We ran PBE on a neutral calcium antisite on the platinum site in post-perovskite CaPtO3 (30-atom simulation cell) and found that its calculated gap between filled and empty levels is 0.000 eV.
We ran PBE on ZrTi3O8 (Pm) and found that its volume is 17.9 Å³ per atom.
When the neutral sulfur vacancy (4-fold site) in InScS3 (P6_3/mmc) (30-atom simulation cell) is calculated with PBE (remark: doubtful: the moment doesn't fit the electron count, so bands are partly filled on this k-mesh), the calculated widest gap near the Fermi level is 1.166 eV and the calculated gap between filled and empty levels is 0.000 eV.
We ran PBEsol on the (100) surface plane of RuAl2 (I4/mmm) (film 9.5 angstroms in thickness) (remark: doubtful: it includes the strain energy of another functional's geometry) and found that its surface energy is 2.71 J/m².
When CsPbIClBr (Pmmm) is calculated with SevenNet-0 (machine-learned potential), the volume is 44.5 Å³ per atom.
We ran PET-OMat-S (machine-learned potential) on the (11-20) surface plane of Zn4S3Te (P3m1) (film 9.8 angstroms in thickness) and found that its surface energy is 0.21 J/m².
We ran rSCAN on a substitutional magnesium impurity at the silver site in LiAg3Cl4 (P-43m) (x_Mg = 16.7%) and found that its calculated widest gap near the Fermi level is 2.174 eV and its calculated gap between filled and empty levels is 0.000 eV.
When Si substituting for B (site 1 of 5) in Al3B5As8 (Cm) (20% Si) is calculated with r2SCAN+rVV10, the density of states within about 0.4 eV of the Fermi level is 0.142 states/eV per atom.
When the neutral lithium interstitial in GeSi9 (Cm) (30-atom supercell, Si-rich conditions) is calculated with SCAN (remark: doubtful: it includes the strain energy of another functional's geometry), the formation energy is 0.38 eV.
When a neutral Y vacancy (site 3 of 3) in Y3GaAlN5 (Cm) (30-atom cell) is calculated with PW91 (remark: doubtful: the moment doesn't fit the electron count, so bands are partly filled on this k-mesh), the net spin moment of the cell is 1.984 μB and the largest spin moment on one atom is 0.150 μB.
We ran rev-vdW-DF2 on LuPd3 (Pm-3m) and found that its density of states within about 0.2 eV of the Fermi level is 0.561 states/eV per atom and its mean Fermi velocity is 4.182 10⁵ m/s.
We ran r2SCAN+D3(BJ) on a sheet of MoReS3Se (Pm) (1 layer) (remark: doubtful) and found that its work function is 4.27 eV.
We ran PW91 on a substitutional silicon impurity at the nitrogen site (site 1 of 3) in Al2NP (P3m1) (substituted fraction x = 1/9) (remark: doubtful: it includes the strain energy of another functional's geometry) and found that its substitution energy is 3.57 eV.
We ran SevenNet-l3i5 (machine-learned potential) on a substitutional boron impurity at the carbon site in Zr2CSn MAX phase (P6_3/mmc) (substituted fraction x = 1/8) and found that its substitution energy is 0.80 eV.
We ran LDA on a sheet of FeNiCl4 (C2/m) (1 layer) and found that its largest spin moment on one atom is 3.540 μB.
When the (110) surface plane of Pb2SSe (P4mm) (film 15.3 angstroms in thickness) is calculated with LDA, the electron affinity is 3.92 eV.
We ran PBE on a substitutional nitrogen impurity at the oxygen site (site 2 of 2) in SbNiO3 (R3) (substituted fraction x = 1/24) and found that its lattice constant a is 5.333 Å, its lattice constant c is 14.54 Å, its mean distance from the doped site to its 4 nearest neighbours is 2.072 Å and its change in volume per atom is -0.517 %.
We ran r2SCAN+D3(BJ) on a two-dimensional structure of SnZnSe2 (R3m) (1-layer slab) and found that its hole mass (harmonic mean over directions) is 0.253 m_e.
When the neutral silicon vacancy (site 1 of 2) in Ge2Si (P3m1) (24-atom supercell, Ge-rich conditions) is calculated with SevenNet-l3i5 (machine-learned potential), the formation energy is 1.82 eV.
We ran LDA+U on the neutral oxygen vacancy in MgCuO3 (R-3) (40-atom simulation cell) (remark: doubtful: the moment doesn't fit the electron count, so bands are partly filled on this k-mesh) and found that its net spin moment of the cell is 5.404 μB and its largest spin moment on one atom is 0.704 μB.
When the (11-20) surface plane of CuPt-ordered InGaP2 (R3m) (film 8.1 angstroms in thickness) is calculated with PW91, the electron affinity is 3.79 eV.
We ran PBEsol on SnSi3O8 (C2/m) and found that its mean electron effective mass is 0.37 electron masses.
We ran WC on the neutral sulfur vacancy (next to 3 Ta) in TaWS4 (P-6m2) (24-atom simulation cell) and found that its density of states within about 0.4 eV of the Fermi level is 0.247 states/eV per atom.
When a neutral ruthenium antisite on the manganese site (next to 4 Mn and 4 Si) in inverse Heusler Mn2RuSi (F-43m) (32-atom simulation cell) is calculated with PBE (remark: doubtful), the mean outward shift of the defect site's first shell of neighbours is 0.032 Å and the largest shift of a host atom is 0.040 Å.